Calculations on the cleavage of the Si–Si bond in the Si cluster model SiH2(OH)-SiF3 by aqueous HF2⁻ (3 further explicit waters, etchant at 1 mol/L, associative path) with r2SCAN-D4/SMD//B3LYP-D4 (remark: this method missed its lab check) yield a maximum Gibbs energy rise from the reactants or any minimum to a later transition state at 25 °C of 26.0 kJ mol⁻¹ and a log₁₀(k_TST/s⁻¹) per bond (25 °C, [etchant] = 1 M) of 8.2.
With PBE0-D3(BJ)/SMD//B3LYP-D4, we obtain for Si–N bond cleavage by aqueous HF2⁻ in the silicon nitride cluster model Si(NH2)F2-NH2 (3 further explicit waters, etchant at 1 mol/L, associative path) (remark: this method missed its lab check; ωB97M-V's Si-N barriers are far below those from measured etch rates) a maximum Gibbs energy rise from the reactants or any minimum to a later transition state at 25 °C of 41.4 kJ mol⁻¹ and a log₁₀(k_TST/s⁻¹) per bond (25 °C, [etchant] = 1 M) of 5.5.
Calculations on the wet-etch reaction in which aqueous OH⁻ breaks the Ge-Ge bond of germanium modeled as a GeH2(GeH3)-GeH3 cluster (3 further explicit waters, etchant at 1 mol/L, direct path with no adduct) with ωB97M-V/C-PCM//B3LYP-D4 (remark: this method missed its lab check; ωB97M-V's barriers for Ge and SiGe are far above those from measured etch rates) yield a maximum Gibbs energy rise from the reactants or any minimum to a later transition state at 25 °C of 101.6 kJ mol⁻¹ and a log₁₀(k_TST/s⁻¹) per bond (25 °C, [etchant] = 1 M) of -5.0.
With ωB97M-V/SMD//B3LYP-D4, we obtain for the attack of two HF molecules in water that cleaves the Ge–Si bond of Ge(SiH3)(OH)2-SiH3 (a molecular model of SiGe) (3 further explicit waters, etchant at 1 mol/L, its parts already together, direct path with no adduct) (remark: this method missed its lab check; ωB97M-V's barriers for Ge and SiGe are far above those from measured etch rates) a maximum Gibbs energy rise from the reactants or any minimum to a later transition state at 25 °C of 151.7 kJ mol⁻¹ and a log10 of the per-bond transition state theory rate in s⁻¹ at 25 °C with 1 M preformed etchant complex of -13.8.